crystal	space group	system	method	remark	vacuum work function [eV]
(001)-oriented Ir4YGe6 surface	I-42m	8.9 Å thick film	HSE06	doubtful	4.86
(11-20)-oriented GaSrSi surface	P-6m2	10.4 Å thick film	PBEsol	-	3.73
Sn2NbHfS8	-	V_{Sn}^0 (site 2 of 2) in a sheet, 36-atom simulation cell	HSE06	doubtful	6.82
Pd2Ga2Al	-	(10-10) film, about 11 Å thick (on the ordered crystal's own axes)	PBEsol	-	4.68
(100)-oriented AlCuPt2 surface	I4/mmm	4.0 Å thick film	HSE06	doubtful	5.08
(110)-oriented NiPd3PtFe5 surface	P4mm	7.5 Å thick film	r2SCAN	-	4.56
2H-NbTe2	P63/mmc	sheet, 3 layers	HSE06+D3(BJ)	-	5.30
Ca2Ni2Ge	-	(100) film, about 9 Å thick (on the ordered crystal's own axes)	HSE03	-	2.82
ZrRhCuIn	-	(110) film, about 9 Å thick, with Ag for the outermost Cu	r2SCAN	-	4.11
Hf3ZrCo2	Pmc21	(110) surface, 11.4 Å film	r2SCAN	-	3.38
(11-20)-oriented PbAgLa surface	P63mc	9.7 Å thick film	r2SCAN	-	3.43
Ni5SiSe2	-	sheet	HSE12	-	5.04
NbHf2Te6	C2/m	two-dimensional (2D) nanosheet, 1-layer	r2SCAN	-	4.75
(100)-oriented Mo4V surface	C2/m	6.3 Å thick film	LDA	-	4.38
(010)-oriented Nb2ScO6 surface	P21/c	7.1 Å thick film	HSE06	-	4.16
GaAl2PAs2	Immm	(100) surface, 7.2 Å film	HSE06	doubtful: this k-mesh is coarse for a metal	5.14
(110)-oriented Ru5TiSi4 surface	P4/mmm	8.3 Å thick film	SOGGA	-	4.81
(101)-oriented In4RhSc5 surface	P4/mmm	12.5 Å thick film	r2SCAN	-	3.46
Al3Sc2Ge2	-	film, in (100) orientation,, ~10 Å thick, indexed on the ordered crystal's axes, outermost Al replaced by In	PBEsol	-	4.08
(110)-oriented CoRuMgSi surface	F-43m	6.2 Å thick film	vdW-DF-cx	-	4.09
(110)-oriented Heusler SnPd2Hf surface	-	6.9 Å thick film	r2SCAN+SOC	-	4.33
La3RuSn	P21/m	(010) surface, 3.6 Å film	vdW-DF-C09	-	1.53
(10-10)-oriented MoVP2 surface	P-3m1	5.4 Å thick film	PBEsol	-	4.84
(110)-oriented ZnAgMn surface	P4/nmm	5.9 Å thick film	optPBE-vdW	-	4.67
(110)-oriented SnPdMgLi surface	F-43m	4.5 Å thick film	PBEsol	-	3.88
InSe	-	film, in (001) orientation,, approximately 9 Å thick, with Al on the outermost In sites	PBEsol	-	4.46
MoIr8	-	(100) film, about 8 Å thick ({110} on the underlying cubic axes)	r2SCAN	-	4.79
(100)-oriented MoTa2 surface	C2/m	8.0 Å thick film	PBEsol	-	4.02
TaRu5Si4	P4/mmm	(101) surface, 5.7 Å film	SG4	-	4.66
(010)-oriented MoZrN2 surface	Pnma	7.6 Å thick film	r2SCAN	-	3.75
Ti6CN2	P42/mnm	(001) surface, 9.1 Å film	mBEEF	-	3.04
Sr2IrCuO6	I4/m	(100) surface, 5.3 Å film	LDA	not the ground state; doubtful	4.81